Simulation summary

With DFT-HSE06, we obtain for a C vacancy near the interface of nitrided SiO2 on the polar faces of 4H-SiC (5.8 Å into the 4H-SiC from interface 2, the C face, (000-1), of 4H-SiC against nitrided SiO2, at a site bonded to 4 Si) (remark: one site in one model) a net spin moment (charge state -2) of 0.00 μB and a shortest distance across the vacancy, Si-Si (charge state -2) of 2.45 Å.